Simulation summary

At the r²SCAN level, TiPd2 in I4/mmm shows a theoretical VBM–CBM gap of 0.00 eV.